Mo(PF3)6 adsorbed on Mo/N-terminated β-Mo2N(001)
functional: rev-vdW-DF2
remark: this method missed its lab check on binding energies
harmonic Gibbs free energy of adsorption at 10 Pa and 200 °C: 0.79 eV
harmonic Gibbs free energy of adsorption at 10 Pa and 300 °C: 1.07 eV
harmonic Gibbs free energy of adsorption at 10 Pa and 400 °C: 1.33 eV

Rh(CH2CHCHCH2)Cp adsorbed on Rh(100)
functional: rev-vdW-DF2
remark: this method missed its lab check on binding energies; an adsorbate's ring lies on the surface, and has nearly left its metal
harmonic Gibbs free energy of adsorption at 10 Pa and 200 °C: -2.72 eV
harmonic Gibbs free energy of adsorption at 10 Pa and 300 °C: -2.43 eV
harmonic Gibbs free energy of adsorption at 10 Pa and 400 °C: -2.14 eV

cyclo[C(CH3)(SiCl3)CHCHCHCH] adsorbate on Si-terminated ZrSi2(021), Miller indices for c < a < b
functional: rev-vdW-DF2
remark: this method missed its lab check on binding energies
harmonic Gibbs free energy of adsorption at 10 Pa and 200 °C: 0.32 eV
harmonic Gibbs free energy of adsorption at 10 Pa and 300 °C: 0.62 eV
harmonic Gibbs free energy of adsorption at 10 Pa and 400 °C: 0.92 eV

CHCF adsorbed on Ir(100)
functional: rev-vdW-DF2
remark: this method missed its lab check on binding energies
harmonic Gibbs free energy of adsorption at 10 Pa and 200 °C: -3.12 eV
harmonic Gibbs free energy of adsorption at 10 Pa and 300 °C: -2.85 eV
harmonic Gibbs free energy of adsorption at 10 Pa and 400 °C: -2.58 eV